Relaxed structures from a DFT study of one N2 molecule in amorphous Sc2O3

They can include metastable forms, forms that only their symmetry keeps from distorting, and reference structures, such as a clean host or a free molecule. Many lattices were held, and may come from another functional. Learned potentials proposed many of the starting structures, and made any amorphous part.

A cell of the film with one added N2 (2 N, 63 O and 42 Sc atoms), relaxed in r2SCAN+rVV10:
107
Lattice="10.9711 0.2395 -0.0408 0.2362 10.6933 0.0107 -0.0471 0.0091 10.8059" pbc="T T T"
Sc 5.171 0.563 -0.004
O 7.16 3.983 0.17
O 4.144 7.254 0.359
O 7.454 7.392 0.447
Sc 2.248 2.598 0.499
O 3.675 4.388 0.623
Sc 0.28 5.533 0.665
Sc 8.337 2.418 0.909
Sc 0.512 10.641 0.996
Sc 5.724 8.324 1.127
Sc 7.959 5.557 1.249
O 3.962 1.822 1.278
O 6.636 1.452 1.39
Sc 5.463 3.322 1.391
O 0.901 3.836 1.395
O 1.7 6.784 1.495
Sc 9.019 8.499 1.479
O 2.173 9.455 1.496
O 5.013 10.101 1.741
O 9.744 1.346 1.843
O 9.875 6.662 1.84
Sc 3.848 6.079 1.903
O 9.076 3.995 2.148
O 5.876 5.155 2.062
O 1.416 1.346 2.168
O 10.579 9.506 2.381
Sc 3.017 0.172 2.526
O 7.475 9.266 2.549
Sc 10.865 2.922 2.772
O 5.141 7.477 2.921
Sc 1.32 8.189 3.01
Sc 6.042 0.395 3.081
O 7.791 6.35 3.253
O 5.839 2.925 3.457
Sc 9.438 0.262 3.649
Sc 9.632 5.749 3.716
O 2.644 6.736 3.794
N 4.208 5.14 4.008
O 4.18 0.841 4.083
Sc 6.614 4.836 4.059
Sc 6.908 7.981 4.053
O 2.719 9.47 4.086
O 11.038 4.439 4.241
O 11.096 7.232 4.23
O 7.594 0.679 4.342
O 10.356 1.862 4.484
Sc 4.022 8.024 4.527
Sc 4.234 2.676 4.805
O 8.32 4.148 4.844
Sc 1.506 5.434 4.894
O 5.646 9.363 4.881
O 2.536 3.704 5.122
N 4.319 5.293 5.124
O 10.513 10.018 5.217
Sc 7.414 2.35 5.452
O 6.281 6.364 5.498
O 8.209 8.385 5.567
Sc 10.231 8.167 5.757
O 5.766 3.58 5.914
Sc 3.661 10.469 5.882
Sc 9.984 3.851 6.048
O 9.723 6.081 6.116
Sc 10.938 0.897 6.273
O 3.585 8.237 6.444
O 3.561 1.79 6.499
Sc 6.872 9.832 6.534
O 8.923 2.262 6.791
Sc 7.86 6.707 6.845
O 6.594 1.179 6.864
O 1.585 5.482 6.934
O 1.97 10.589 6.935
O 0.617 2.501 6.982
Sc 2.363 3.381 7.139
Sc 5.327 5.136 7.22
O 5.007 10.253 7.414
O 0.372 7.96 7.49
Sc 2.299 7.355 7.638
O 6.571 8.039 7.732
Sc 4.905 1.645 8.03
O 7.097 5.201 7.996
O 9.966 4.362 8.07
O 8.326 9.973 8.069
O 4.174 3.774 8.234
Sc 10.708 6.195 8.243
O 10.453 0.623 8.258
O 4.08 6.417 8.329
Sc 8.069 1.221 8.359
O 9.112 7.437 8.437
Sc 4.779 8.528 8.43
Sc 10.23 9.394 8.81
Sc 10.906 2.665 8.91
O 2.888 8.792 9.027
Sc 2.061 10.647 8.95
O 1.718 3.588 9.311
Sc 8.302 4.349 9.312
O 3.572 0.935 9.479
O 6.34 1.535 9.468
Sc 7.635 8.475 9.478
Sc 3.163 5.034 9.582
O 1.367 6.36 9.65
O 9.035 2.462 9.799
O 5.826 9.319 10.086
O 0.74 9.383 10.163
O 0.935 1.291 10.347
O 9.509 5.488 10.346
O 9.099 9.44 10.554
Sc 2.186 8.054 10.803

A cell of the film with one added N2 (2 N, 63 O and 42 Sc atoms), relaxed in r2SCAN+rVV10:
107
Lattice="11.0257 -0.1217 -0.1892 -0.119 10.6188 0.1694 -0.1896 0.1707 10.7749" pbc="T T T"
Sc 10.091 2.702 0.034
O 9.793 8.733 0.037
O 5.392 1.645 0.099
Sc 3.377 0.869 0.312
Sc 2.723 6.391 0.461
O 7.453 6.761 0.555
O 4.663 7.172 0.572
O 4.105 4.792 0.765
O 1.449 7.951 0.808
Sc 8.923 -0.047 0.896
O 9.442 4.414 0.931
Sc 5.731 8.853 0.852
O 6.633 4.06 1.028
O 8.377 1.857 1.349
O 0.056 0.151 1.484
O 0.572 3.086 1.629
Sc 5.66 5.846 1.841
O 10.336 6.709 1.77
Sc 6.299 1.693 1.906
Sc 2.806 3.491 1.863
O 2.617 1.316 2.128
O 2.048 5.455 2.245
Sc 0.198 8.726 2.192
N 3.683 9.123 2.198
N 2.618 9.465 2.193
O 5.925 10.399 2.343
Sc 8.227 3.732 2.4
Sc 8.364 7.217 2.396
O 8.994 9.17 2.527
Sc 0.053 4.933 2.566
O 6.313 7.798 2.586
O 4.655 2.706 2.748
Sc 0.626 1.472 2.994
O 7.387 5.375 3.382
O 9.808 3.77 3.645
O 4.593 5.452 3.591
O 7.195 2.516 3.813
O 1.292 8.167 3.806
O 9.853 0.924 3.919
O 1.941 3.06 3.984
Sc 2.56 6.314 4.001
Sc 5.635 9.103 3.983
Sc 3.43 1.521 4.055
Sc 5.643 3.787 4.202
O 9.132 7.374 4.255
O 0.7 5.579 4.53
O 3.938 7.859 4.547
Sc 8.987 9.722 4.467
O 1.725 0.46 4.636
O 4.358 10.474 4.858
Sc 9.074 2.472 4.986
Sc 0.001 7.369 5.243
O 7.076 10.02 5.159
Sc 8.123 6.062 5.334
O 4.731 2.406 5.418
Sc 2.567 9.264 5.358
Sc 4.951 6.364 5.571
O 6.649 7.411 5.599
O 10.552 9.263 5.615
Sc 1.178 3.935 5.717
Sc 6.124 0.91 5.833
O 3.106 5.151 5.861
O 5.923 4.627 6.123
O 10.712 2.415 6.19
O 1.706 7.661 6.319
O 8.647 4.417 6.453
Sc 1.116 0.903 6.598
O 7.837 1.884 6.723
O 9.811 6.746 6.674
Sc 4.039 3.517 7.011
O 2.249 2.635 7.088
Sc 6.329 8.637 7.25
O 2.372 10.122 7.248
O 4.542 7.223 7.302
Sc 10.119 8.69 7.447
O 0.868 5.063 7.513
Sc 2.474 6.356 7.513
Sc 7.044 3.706 7.638
O 5.604 10.465 7.587
O 10.684 0.168 7.758
Sc 9.93 5.107 7.883
O 8.218 8.906 7.913
Sc 9.577 1.832 7.985
O 5.412 2.553 8.303
O 3.546 4.755 8.634
O 8.494 3.66 9.079
O 6.155 5.067 9.149
O 0.416 8.599 9.126
Sc 2.481 9.325 9.059
O -0.137 3.146 9.199
Sc 1.657 3.917 9.18
O 6.06 8.163 9.193
Sc 5.796 0.583 9.28
O 9.112 6.438 9.326
Sc 4.833 6.667 9.256
O 2.874 7.337 9.289
Sc 7.95 8.262 9.806
O 1.84 0.281 9.899
O 9.43 1.048 9.912
Sc 4.819 3.709 10.186
Sc -0.157 10.427 10.158
O 0.961 5.568 10.286
O 4.199 10.087 10.258
Sc 7.772 5.168 10.384
Sc 10.756 7.068 10.415
O 2.801 2.921 10.568
O 7.035 10.08 10.654

A cell of the film with one added N2 (2 N, 63 O and 42 Sc atoms), relaxed in r2SCAN+rVV10:
107
Lattice="11.0257 -0.1217 -0.1892 -0.119 10.6188 0.1694 -0.1896 0.1707 10.7749" pbc="T T T"
Sc 10.088 2.668 0.025
O 3.11 2.888 0.023
O 9.702 8.723 0.03
O 5.395 1.634 0.073
O 4.464 5.332 0.264
Sc 3.412 0.803 0.461
Sc 2.757 6.617 0.544
O 7.409 6.669 0.614
O 1.411 8.137 0.807
Sc 8.906 -0.077 0.85
O 9.452 4.392 0.932
Sc 5.554 8.935 0.874
O 6.617 3.96 1.048
O 0.029 0.161 1.445
O 8.346 1.779 1.413
O 0.593 3.06 1.508
O 4.269 7.547 1.458
O 10.389 6.713 1.794
Sc 6.222 1.701 1.904
Sc 5.671 6.038 1.88
Sc 2.754 3.4 1.984
O 2.609 1.228 2.21
O 2.157 5.412 2.17
Sc 0.233 8.769 2.238
O 5.363 10.433 2.256
Sc 8.245 3.714 2.398
Sc 8.417 7.241 2.414
Sc 0.113 4.89 2.532
O 9.077 9.209 2.546
O 6.495 7.961 2.614
O 4.614 2.735 2.79
Sc 0.632 1.434 2.928
O 7.436 5.391 3.402
O 9.873 3.72 3.617
O 4.652 5.47 3.573
O 7.25 2.511 3.791
O 1.769 3.104 3.787
O 1.365 8.203 3.789
Sc 2.621 6.391 3.894
Sc 5.513 9.184 3.919
O 10 0.878 4.141
Sc 5.734 3.811 4.155
Sc 3.332 1.601 4.309
O 9.159 7.42 4.29
O 1.675 0.333 4.465
O 0.762 5.619 4.451
O 3.988 7.891 4.545
Sc 8.971 9.682 4.471
O 7.057 10.099 4.939
Sc 9.099 2.495 5.017
O 4.306 10.514 4.979
Sc 0.059 7.363 5.24
Sc 2.589 9.268 5.327
O 4.946 2.412 5.397
Sc 8.152 6.083 5.359
Sc 4.988 6.37 5.526
Sc 1.175 3.907 5.627
O 6.688 7.406 5.697
O 10.557 9.259 5.691
Sc 6.193 0.878 5.833
O 3.141 5.167 5.801
O 5.951 4.643 6.095
Sc 0.697 0.636 6.232
O 2.465 2.462 6.155
O 10.741 2.414 6.256
O 1.749 7.619 6.293
O 8.707 4.401 6.416
O 7.901 1.855 6.711
O 9.881 6.706 6.68
Sc 4.067 3.538 6.851
O 2.135 10.098 7.2
O 4.532 7.134 7.297
Sc 6.205 8.519 7.372
O 0.939 4.954 7.544
Sc 2.487 6.315 7.482
Sc 10.025 8.618 7.516
Sc 7.087 3.696 7.603
O 5.657 10.402 7.585
O 10.576 0.101 7.765
Sc 9.979 5.066 7.9
Sc 9.62 1.841 8.006
O 8.107 8.772 7.971
O 5.527 2.571 8.289
N 3.444 1.297 8.36
N 2.619 2.047 8.449
O 3.536 4.647 8.552
O 8.567 3.648 9.049
Sc 2.393 9.325 9.045
O 6.251 5.021 9.065
O 0.378 8.57 9.133
Sc 4.794 6.463 9.221
Sc 5.742 0.577 9.256
O -0.056 3.145 9.259
O 2.915 7.358 9.324
Sc 1.662 4.062 9.447
O 9.108 6.421 9.352
O 5.907 8.067 9.357
O 9.415 1.043 9.911
Sc 7.843 8.219 9.881
O 1.815 0.21 10.077
Sc 4.908 3.709 10.166
Sc -0.177 10.394 10.185
O 4.15 10.057 10.262
Sc 7.786 5.126 10.388
O 0.94 5.671 10.368
Sc 10.716 7.104 10.469
O 6.967 10.079 10.69

A cell of the film with one added N2 (2 N, 63 O and 42 Sc atoms), relaxed in r2SCAN+rVV10:
107
Lattice="11.0257 -0.1217 -0.1892 -0.119 10.6188 0.1694 -0.1896 0.1707 10.7749" pbc="T T T"
Sc 10.18 2.792 0.027
O 9.706 8.812 0.054
Sc 3.2 0.897 0.177
O 5.122 1.595 0.325
O 4.413 5.384 0.293
N 7.339 2.08 0.386
Sc 5.538 8.877 0.482
Sc 2.811 6.721 0.601
O 7.341 6.948 0.638
Sc 8.963 -0.056 0.812
O 1.493 8.315 0.772
O 9.359 4.403 1.071
O 6.667 4.291 1.279
O 0.26 0.19 1.401
O 0.663 3.181 1.483
O 4.41 7.643 1.582
O 9.293 1.732 1.688
O 10.493 6.797 1.752
Sc 2.672 3.399 2.002
Sc 5.674 6.008 1.963
O 3.097 1.067 2.105
O 5.933 9.982 2.121
O 2.207 5.441 2.223
Sc 8.579 7.437 2.303
Sc 0.409 8.924 2.281
Sc 5.234 1.158 2.379
Sc 8.152 3.334 2.406
Sc 0.077 4.949 2.556
O 9.14 9.345 2.597
Sc 0.09 1.687 3.026
O 4.349 2.919 3.049
O 6.751 7.306 3.172
O 10.033 3.451 3.55
O 6.867 1.971 3.659
O 4.762 5.433 3.707
Sc 5.59 8.859 3.749
O 1.671 3.015 3.801
O 1.483 8.157 3.79
Sc 2.689 6.31 3.995
O 7.66 4.456 4.093
O 9.265 7.314 4.196
Sc 5.73 3.652 4.304
O 1.522 0.353 4.355
O 9.773 0.902 4.391
Sc 3.126 1.661 4.409
O 4.405 10.601 4.419
O 0.735 5.602 4.472
Sc 8.91 9.678 4.564
O 4.058 7.838 4.658
Sc 8.976 2.715 5.139
O 6.946 9.665 5.147
Sc 0.099 7.385 5.249
Sc 2.617 9.287 5.173
Sc 8.286 6.003 5.359
O 4.81 2.253 5.535
Sc 6.18 0.787 5.606
Sc 5.062 6.233 5.628
Sc 1.12 3.933 5.695
O 10.552 9.233 5.657
O 3.084 5.126 5.822
O 6.818 7.046 6.048
Sc 0.696 0.698 6.221
O 2.307 2.404 6.329
O 10.661 2.511 6.27
O 5.76 4.438 6.323
O 1.784 7.71 6.317
O 8.686 4.397 6.606
O 9.917 6.718 6.682
O 7.774 1.901 6.762
Sc 3.979 3.409 6.98
O 2.248 10.2 6.978
O 4.495 7.15 7.299
Sc 6.235 8.56 7.252
Sc 2.5 6.359 7.464
Sc 10.024 8.645 7.488
O 5.512 10.445 7.467
O 0.923 5.044 7.556
O 10.519 0.132 7.696
Sc 7.023 3.695 7.74
O 8.11 8.884 7.902
Sc 9.631 1.878 7.999
Sc 9.965 5.123 8.005
O 5.253 2.554 8.463
O 3.498 4.689 8.582
Sc 2.421 9.393 8.795
Sc 5.688 0.639 9.101
O 0.41 8.639 9.085
O -0.041 3.237 9.194
O 8.618 3.84 9.164
O 6.218 4.953 9.243
Sc 4.789 6.437 9.185
O 5.91 8.082 9.295
Sc 1.634 4.205 9.442
O 9.119 6.55 9.421
O 2.949 7.418 9.367
O 1.8 0.432 9.525
Sc 7.872 8.333 9.795
O 9.559 1.113 9.927
N 7.338 2.069 10.067
O 4.078 10.133 10.083
Sc -0.09 10.452 10.163
Sc 4.778 3.699 10.279
O 0.943 5.776 10.429
Sc 7.779 5.293 10.534
O 7.006 10.14 10.495
O 2.793 3.128 10.733
Sc -0.253 7.362 10.662

A cell of the film with one added N2 (2 N, 63 O and 42 Sc atoms), relaxed in r2SCAN+rVV10:
107
Lattice="11.0257 -0.1217 -0.1892 -0.119 10.6188 0.1694 -0.1896 0.1707 10.7749" pbc="T T T"
Sc 10.22 2.785 0.026
O 9.708 8.774 0.001
O 5.163 1.525 0.223
O 4.512 5.311 0.243
Sc 5.337 8.811 0.408
Sc 2.807 6.623 0.513
O 7.431 6.76 0.597
O 1.502 8.229 0.727
Sc 9.036 -0.033 0.788
O 6.722 4.021 1.013
O 9.446 4.431 1.015
O 0.232 0.125 1.318
O 4.367 7.445 1.447
N 7.164 1.344 1.523
O 0.704 3.176 1.521
O 9.426 1.802 1.681
O 10.508 6.786 1.728
O 2.768 1.172 1.799
Sc 5.787 5.969 1.937
Sc 2.692 3.382 1.963
O 5.207 9.816 2.056
O 2.195 5.411 2.163
Sc 0.396 8.842 2.206
Sc 4.639 0.948 2.321
Sc 8.549 7.375 2.287
Sc 8.241 3.5 2.411
N 7.023 0.795 2.499
O 9.141 9.317 2.542
Sc 0.103 4.973 2.553
Sc 0.3 1.557 2.894
O 6.669 7.637 2.906
O 4.364 2.802 3.075
O 7.391 5.085 3.497
O 4.703 5.464 3.623
O 9.911 3.739 3.66
O 1.454 8.181 3.769
Sc 5.553 8.965 3.816
O 1.712 3.019 3.855
Sc 2.723 6.341 3.884
O 4.338 0.044 4.226
O 7.314 2.45 4.164
O 9.247 7.359 4.18
O 1.533 0.398 4.29
O 9.916 0.865 4.344
Sc 5.747 3.734 4.251
O 0.815 5.648 4.455
Sc 8.906 9.645 4.491
O 4.032 7.891 4.609
Sc 3.118 1.743 4.699
Sc 9.112 2.63 5.139
Sc 2.581 9.345 5.109
O 6.975 9.868 5.107
Sc 8.213 6.019 5.24
Sc 0.11 7.385 5.237
O 4.929 2.308 5.571
Sc 5.054 6.316 5.556
O 10.502 9.215 5.65
Sc 1.179 3.982 5.691
Sc 6.386 0.948 5.787
O 3.14 5.224 5.779
O 6.794 7.238 5.823
Sc 0.506 0.602 6.111
O 5.89 4.557 6.201
O 10.785 2.462 6.296
O 2.459 2.602 6.441
O 1.744 7.825 6.377
O 8.691 4.402 6.456
O 9.877 6.706 6.616
O 7.911 1.876 6.879
O 2.229 10.333 6.867
Sc 4.128 3.545 6.997
O 4.543 7.198 7.26
Sc 6.214 8.592 7.273
Sc 2.53 6.415 7.42
O 0.922 5.096 7.508
Sc 9.963 8.586 7.486
O 5.624 10.499 7.525
O 10.445 0.068 7.672
Sc 7.112 3.71 7.687
Sc 9.972 5.14 7.902
O 8.073 8.828 7.949
Sc 9.687 1.887 8.031
O 5.45 2.588 8.467
O 3.532 4.777 8.496
Sc 2.392 9.392 8.645
O 0.395 8.605 9.037
O 8.646 3.721 9.096
O 6.298 5.011 9.105
Sc 5.782 0.666 9.22
O 0.054 3.164 9.222
Sc 4.809 6.405 9.161
Sc 1.685 4.206 9.341
O 9.15 6.505 9.328
O 2.967 7.43 9.308
O 5.886 8.08 9.314
O 1.73 0.411 9.383
Sc 7.829 8.29 9.846
O 9.475 1.112 9.903
O 4.027 10.17 9.91
Sc -0.136 10.406 10.08
Sc 5.005 3.677 10.341
Sc 7.837 5.193 10.434
O 0.942 5.729 10.354
Sc 2.982 1.177 10.64
O 2.888 3.207 10.646
Sc -0.252 7.31 10.611
O 6.955 10.101 10.647

A cell of the film (63 O and 42 Sc atoms), relaxed in r2SCAN+rVV10:
105
Lattice="11.0257 -0.1217 -0.1892 -0.119 10.6188 0.1694 -0.1896 0.1707 10.7749" pbc="T T T"
Sc 10.062 2.775 -0.015
O 9.723 8.815 0.011
Sc 3.359 0.947 0.087
O 5.402 1.627 0.283
O 4.458 5.437 0.261
Sc 5.552 8.88 0.454
Sc 2.828 6.731 0.581
O 7.35 6.926 0.628
Sc 8.9 -0.042 0.784
O 1.501 8.327 0.774
O 9.357 4.457 1.064
O 6.639 4.191 1.159
O 0.142 0.238 1.423
O 0.627 3.156 1.421
O 9.009 1.79 1.527
O 4.425 7.663 1.58
O 10.511 6.814 1.739
Sc 5.676 6.015 1.935
O 3.183 1.063 1.995
Sc 2.655 3.35 1.967
O 5.951 9.988 2.096
O 2.217 5.412 2.185
Sc 5.325 1.194 2.342
Sc 8.577 7.408 2.296
Sc 0.39 8.943 2.26
Sc 8.127 3.387 2.373
Sc 0.078 4.94 2.506
O 9.089 9.318 2.561
Sc 0.046 1.703 3.005
O 4.342 2.911 3.044
O 6.736 7.309 3.154
O 10.011 3.423 3.48
O 6.871 2.006 3.667
O 4.763 5.436 3.676
Sc 5.57 8.865 3.713
O 1.653 2.982 3.765
O 1.468 8.161 3.765
Sc 2.686 6.295 3.96
O 7.644 4.498 4.08
O 9.245 7.32 4.201
O 1.534 0.356 4.34
O 9.705 0.898 4.285
Sc 5.716 3.665 4.31
Sc 3.151 1.656 4.394
O 0.723 5.588 4.437
O 4.404 10.604 4.412
Sc 8.885 9.653 4.53
O 4.039 7.835 4.617
Sc 8.957 2.688 5.086
O 6.926 9.657 5.138
Sc 0.096 7.385 5.212
Sc 2.61 9.279 5.155
Sc 8.294 6.004 5.381
O 4.809 2.259 5.541
Sc 6.174 0.784 5.612
Sc 5.063 6.261 5.605
O 10.545 9.253 5.625
Sc 1.127 3.931 5.674
O 3.08 5.138 5.793
O 6.824 7.045 6.057
Sc 0.74 0.71 6.219
O 10.661 2.489 6.198
O 2.318 2.41 6.322
O 5.743 4.458 6.303
O 1.763 7.717 6.295
O 8.713 4.383 6.625
O 7.784 1.899 6.728
O 9.946 6.716 6.678
Sc 3.993 3.433 6.987
O 2.266 10.204 6.978
Sc 6.25 8.588 7.245
O 4.481 7.198 7.264
Sc 2.49 6.372 7.448
O 0.933 5.031 7.533
Sc 10.061 8.663 7.462
O 5.576 10.482 7.496
O 10.557 0.158 7.685
Sc 7.018 3.712 7.728
O 8.144 8.869 7.89
Sc 9.606 1.896 7.959
Sc 9.994 5.117 7.997
O 5.353 2.6 8.479
O 3.485 4.732 8.544
Sc 2.442 9.43 8.809
Sc 4.785 6.461 9.145
O 0.43 8.672 9.079
Sc 5.82 0.702 9.155
O -0.101 3.309 9.161
O 8.486 3.687 9.228
O 6.237 5.031 9.177
O 5.931 8.094 9.285
Sc 1.649 4.189 9.442
O 9.142 6.507 9.411
O 2.966 7.471 9.362
O 1.819 0.457 9.583
Sc 7.897 8.311 9.774
O 9.471 1.111 9.864
O 4.15 10.188 10.043
Sc -0.11 10.494 10.145
Sc 4.949 3.735 10.339
O 0.986 5.797 10.387
Sc 7.78 5.267 10.494
O 7.025 10.166 10.469
Sc -0.23 7.378 10.645
O 2.914 3.157 10.709

A cell of the film with one added N2 (2 N, 63 O and 42 Sc atoms), relaxed in r2SCAN+rVV10:
107
Lattice="10.5158 -0.1217 0.1076 -0.1169 10.9797 0.0817 0.1047 0.0824 10.8449" pbc="T T T"
Sc 2.276 0.099 0.034
Sc 0.87 6.821 0.203
O 3.892 1.397 0.476
O 3.509 9.814 0.918
O 6.117 10.549 0.861
O 7.88 8.035 1.039
Sc 10.213 1.286 1.121
Sc 6.84 3.72 1.103
O 8.196 5.339 1.222
Sc 9.884 4.16 1.301
O 2.634 6.734 1.302
O -0.011 8.353 1.388
Sc 2.65 2.819 1.505
O 8.873 10.621 1.519
O 8.504 2.603 1.812
O 1.253 0.213 2.004
Sc 4.805 0.511 2.052
O 0.153 5.854 2.058
Sc 3.971 8.291 2.083
O 0.623 2.986 2.199
N 5.11 6.264 2.193
N 5.77 5.372 2.298
Sc 7.179 9.533 2.326
O 5.876 2.493 2.406
Sc 8.886 6.842 2.449
O 3.225 4.291 2.772
Sc 10.344 9.708 2.857
O 3.398 1.667 3.104
Sc 2.018 5.859 3.083
O 5.741 8.418 3.24
O 3.817 10.074 3.374
O 6.491 0.058 3.46
Sc 7.618 1.736 3.51
O 8.693 8.694 3.568
O 3.317 7.344 3.788
Sc 4.559 3.187 3.934
O 7.486 6.289 3.979
Sc 2.415 0.179 4.09
O 9.371 0.825 4.105
Sc 0.101 2.678 4.128
O 0.848 9.682 4.51
O 9.248 3.983 4.617
O 0.923 6.746 4.6
Sc 5.122 6.862 4.629
O 5.242 4.895 4.798
Sc 5.237 9.968 4.893
O 6.82 2.73 5.059
O 1.32 3.939 5.134
Sc 8.036 7.844 5.246
O 1.152 1.293 5.268
Sc 2.13 8.224 5.328
Sc 7.477 4.752 5.375
Sc -0.003 5.353 5.619
O 3.888 2.736 5.743
O 6.132 8.285 5.83
O 3.362 10.186 5.886
Sc 9.986 10.7 5.938
O 8.801 6.281 6.215
O 3.782 6.869 6.306
O 6.039 0.135 6.414
Sc 2.068 2.619 6.546
Sc 4.486 4.502 6.74
O 8.822 9.02 6.691
Sc 7.002 1.94 6.874
O 6.351 5.591 6.959
O 8.654 0.689 7.127
O 1.364 7.996 7.125
O 8.166 3.535 7.547
O 0.553 10.685 7.506
Sc 4.22 0.019 7.563
O 2.634 4.34 7.621
Sc 5.457 7.367 7.637
O 0.224 5.604 7.66
Sc 2.328 6.338 7.829
Sc 7.273 9.891 7.785
O 5.543 3.144 7.858
O 0.501 2.68 8.041
Sc 9.245 7.075 8.05
O 5.207 9.26 8.223
O 3.186 1.782 8.401
O 4.439 5.914 8.595
Sc 10.069 0.782 8.704
Sc 6.742 4.534 8.699
O 7.332 7.828 8.697
Sc 1.315 9.262 8.668
Sc 9.713 4.037 8.767
O 5.82 0.592 9.127
O 8.431 5.58 9.303
O 3.041 10.155 9.256
Sc 1.954 3.376 9.386
O 8.294 10.412 9.51
Sc 4.75 2.329 9.616
O 2.363 7.166 9.624
O 10.297 7.886 9.65
O 9.309 1.966 10.219
Sc 4.923 9.693 10.219
O 0.43 10.632 10.172
O 6.705 2.805 10.272
O 0.504 4.761 10.341
Sc 7.46 0.914 10.451
Sc 4.044 6.056 10.538
O 3.478 3.991 10.589
O 6.023 5.232 10.603
Sc 7.205 6.84 10.556
O 1.495 2.062 10.823
Sc 9.418 9.279 10.836
O 5.234 7.802 10.95

A cell of the film with one added N2 (2 N, 63 O and 42 Sc atoms), relaxed in r2SCAN+rVV10:
107
Lattice="10.5158 -0.1217 0.1076 -0.1169 10.9797 0.0817 0.1047 0.0824 10.8449" pbc="T T T"
Sc 1.017 6.749 0.177
Sc 3.981 5.691 0.42
O 5.088 7.608 0.429
O 3.962 1.398 0.474
O 6.165 10.624 0.782
Sc 9.754 4.085 0.994
O 3.543 9.909 0.97
Sc 10.232 1.228 1.057
O 8.161 5.379 1.107
O 7.916 8.031 1.063
Sc 6.655 3.949 1.186
O 0.002 8.291 1.315
Sc 2.565 2.723 1.379
O 8.965 10.551 1.423
O 2.565 6.923 1.471
O 8.425 2.606 1.785
O 0.153 5.715 1.848
O 1.203 0.271 2.015
O 0.522 2.961 1.999
Sc 4.786 0.543 2.078
O 5.399 5.231 2.237
Sc 3.768 8.399 2.245
Sc 7.232 9.587 2.24
O 3.03 4.408 2.339
O 5.834 2.496 2.4
Sc 9.007 6.836 2.369
Sc 10.357 9.603 2.782
O 3.4 1.826 3.036
O 5.661 8.514 3.006
Sc 1.886 5.867 3.135
O 6.43 0.029 3.422
Sc 7.464 1.757 3.509
O 8.688 8.782 3.549
Sc 4.539 3.647 3.556
O 3.619 10.112 3.567
Sc 5.658 6.576 3.709
Sc 2.162 0.399 3.773
O 7.68 6.336 3.865
O 3.371 7.187 3.925
Sc 10.364 2.675 3.984
O 9.262 0.907 4.06
O 0.603 7.015 4.323
O 0.869 9.806 4.515
O 9.041 4.041 4.568
O 1.096 4.306 4.695
Sc 5.227 9.816 4.846
O 5.515 5.022 4.944
O 1.022 1.58 5.061
O 6.727 2.62 5.149
Sc 8.041 7.893 5.234
O 3.513 3.529 5.283
Sc 2.128 8.182 5.336
N 4.161 0.845 5.482
Sc 7.417 4.61 5.54
Sc 10.257 5.477 5.489
O 6.074 8.042 5.537
Sc 9.938 10.82 5.846
N 3.433 1.433 6.106
Sc 1.789 3.127 6.18
O 8.54 6.291 6.326
O 3.717 9.319 6.354
O 6.086 10.842 6.514
O 3.344 6.585 6.622
Sc 4.372 4.69 6.662
O 8.818 9.062 6.678
Sc 6.938 1.825 6.96
O 1.063 7.894 7.041
O 8.735 0.768 7.143
Sc 4.954 7.663 7.158
O 0.639 10.789 7.336
O 8.018 3.593 7.403
O 0.109 5.425 7.384
O 5.843 5.898 7.561
O 2.657 4.283 7.71
O 5.397 3.195 7.765
Sc 4.388 10.703 7.845
O 0.544 2.701 7.889
Sc 1.925 6.209 7.984
Sc 7.487 9.94 7.978
Sc 9.332 7.103 8.07
Sc 1.359 9.334 8.439
O 5.608 9.061 8.482
Sc 9.627 3.948 8.632
Sc 10.21 0.821 8.679
O 3.303 1.295 8.745
Sc 6.675 4.532 8.729
O 6.103 0.722 8.906
O 8.416 5.568 9.224
O 8.057 8.189 9.224
O 3.201 9.708 9.24
Sc 1.923 3.351 9.341
O 0.18 7.86 9.474
Sc 4.788 2.334 9.598
O 8.501 10.68 9.583
O 2.733 6.511 9.765
O 0.558 10.524 9.996
O 9.387 2.218 10.149
O 0.518 4.738 10.092
O 6.673 2.92 10.297
Sc 5.033 9.415 10.441
Sc 2.598 0.211 10.498
Sc 7.528 1.091 10.475
O 3.513 3.854 10.522
O 5.911 5.31 10.453
Sc 7.224 6.838 10.588
O 1.476 1.943 10.69
Sc 9.433 9.146 10.654
